Task: estimate the r2SCAN+rVV10 result for a-ZnSnHfOx (Zn:Sn:Hf = 43:40:17) (remark: a learned potential made the glass).
Answer: isochoric specific heat capacity from harmonic phonons at 100 K 0.169 J g⁻¹ K⁻¹, isochoric specific heat capacity from harmonic phonons at 150 K 0.245 J g⁻¹ K⁻¹, isochoric specific heat capacity from harmonic phonons at 200 K 0.304 J g⁻¹ K⁻¹, isochoric specific heat capacity from harmonic phonons at 250 K 0.347 J g⁻¹ K⁻¹, isochoric specific heat capacity from harmonic phonons at room temperature 0.379 J g⁻¹ K⁻¹ and isochoric specific heat capacity from harmonic phonons at 400 K 0.419 J g⁻¹ K⁻¹

Q: What does r²SCAN give for La–Ti–Ca–W metallic glass (44 at.% La, 26 at.% Ti, 24 at.% Ca and 6 at.% W) (remark: a learned potential made the glass; the alloy has partly unmixed)?
A: The isochoric specific heat capacity from harmonic phonons at 100 K is 0.211 J g⁻¹ K⁻¹, the isochoric specific heat capacity from harmonic phonons at 150 K is 0.237 J g⁻¹ K⁻¹, the isochoric specific heat capacity from harmonic phonons at 200 K is 0.248 J g⁻¹ K⁻¹, the isochoric specific heat capacity from harmonic phonons at 250 K is 0.254 J g⁻¹ K⁻¹, the isochoric specific heat capacity from harmonic phonons at room temperature is 0.257 J g⁻¹ K⁻¹ and the isochoric specific heat capacity from harmonic phonons at 400 K is 0.260 J g⁻¹ K⁻¹.

Task: estimate the r2SCAN+rVV10 result for a-SnInSiOx (Sn:In:Si = 56:39:5) (remark: a learned potential made the glass).
Answer: isochoric specific heat capacity from harmonic phonons at 500 K 0.441 J g⁻¹ K⁻¹ and isochoric specific heat capacity from harmonic phonons at 600 K 0.456 J g⁻¹ K⁻¹

Q: What does r²SCAN give for a-Ta–N (71 at.% Ta and 29 at.% N) (remark: a learned potential made the glass; some cells are partly ordered)?
A: The isochoric specific heat capacity from harmonic phonons at 500 K is 0.177 J g⁻¹ K⁻¹ and the isochoric specific heat capacity from harmonic phonons at 600 K is 0.180 J g⁻¹ K⁻¹.

Q: What does r2SCAN+rVV10 give for amorphous La49Hf31Al20 oxide (remark: a learned potential made the glass)?
A: The isochoric specific heat capacity from harmonic phonons at 500 K is 0.386 J g⁻¹ K⁻¹ and the isochoric specific heat capacity from harmonic phonons at 600 K is 0.397 J g⁻¹ K⁻¹.

Q: What does r2SCAN+rVV10 give for a-HfScZrAlOx (Hf:Sc:Zr:Al = 36:26:23:15) (remark: a learned potential made the glass)?
A: The isochoric specific heat capacity from harmonic phonons at 100 K is 0.150 J g⁻¹ K⁻¹, the isochoric specific heat capacity from harmonic phonons at 150 K is 0.238 J g⁻¹ K⁻¹, the isochoric specific heat capacity from harmonic phonons at 200 K is 0.308 J g⁻¹ K⁻¹, the isochoric specific heat capacity from harmonic phonons at 250 K is 0.360 J g⁻¹ K⁻¹, the isochoric specific heat capacity from harmonic phonons at room temperature is 0.398 J g⁻¹ K⁻¹ and the isochoric specific heat capacity from harmonic phonons at 400 K is 0.448 J g⁻¹ K⁻¹.

Q: What does r2SCAN+rVV10 give for amorphous As35Sb31Se34 (remark: a learned potential made the glass)?
A: The isochoric specific heat capacity from harmonic phonons at 100 K is 0.203 J g⁻¹ K⁻¹, the isochoric specific heat capacity from harmonic phonons at 150 K is 0.237 J g⁻¹ K⁻¹, the isochoric specific heat capacity from harmonic phonons at 200 K is 0.252 J g⁻¹ K⁻¹, the isochoric specific heat capacity from harmonic phonons at 250 K is 0.259 J g⁻¹ K⁻¹, the isochoric specific heat capacity from harmonic phonons at room temperature is 0.264 J g⁻¹ K⁻¹ and the isochoric specific heat capacity from harmonic phonons at 400 K is 0.268 J g⁻¹ K⁻¹.

Task: estimate the r2SCAN+rVV10 result for a-Sb–Te–Se (35 at.% Sb, 30 at.% Te and 35 at.% Se) (remark: a learned potential made the glass).
Answer: isochoric specific heat capacity from harmonic phonons at 100 K 0.186 J g⁻¹ K⁻¹, isochoric specific heat capacity from harmonic phonons at 150 K 0.207 J g⁻¹ K⁻¹, isochoric specific heat capacity from harmonic phonons at 200 K 0.216 J g⁻¹ K⁻¹, isochoric specific heat capacity from harmonic phonons at 250 K 0.221 J g⁻¹ K⁻¹, isochoric specific heat capacity from harmonic phonons at room temperature 0.224 J g⁻¹ K⁻¹ and isochoric specific heat capacity from harmonic phonons at 400 K 0.226 J g⁻¹ K⁻¹

Task: estimate the r2SCAN+rVV10 result for a-SiN (atomic ratio Si:N = 89:11, 2.512 g/cm3) (remark: a learned potential made the glass).
Answer: isochoric specific heat capacity from harmonic phonons at 500 K 0.843 J g⁻¹ K⁻¹ and isochoric specific heat capacity from harmonic phonons at 600 K 0.870 J g⁻¹ K⁻¹

Task: estimate the r2SCAN+rVV10 result for amorphous Si61La39 oxynitride with 17% N (remark: a learned potential made the glass).
Answer: isochoric specific heat capacity from harmonic phonons at 500 K 0.568 J g⁻¹ K⁻¹ and isochoric specific heat capacity from harmonic phonons at 600 K 0.597 J g⁻¹ K⁻¹

Q: What does r2SCAN+rVV10 give for amorphous In43Ga37Al13Zn7 oxide (remark: a learned potential made the glass)?
A: The isochoric specific heat capacity from harmonic phonons at 500 K is 0.514 J g⁻¹ K⁻¹ and the isochoric specific heat capacity from harmonic phonons at 600 K is 0.531 J g⁻¹ K⁻¹.

Task: estimate the r2SCAN+rVV10 result for amorphous Ta91Hf9 oxide (remark: a learned potential made the glass).
Answer: isochoric specific heat capacity from harmonic phonons at 500 K 0.344 J g⁻¹ K⁻¹ and isochoric specific heat capacity from harmonic phonons at 600 K 0.357 J g⁻¹ K⁻¹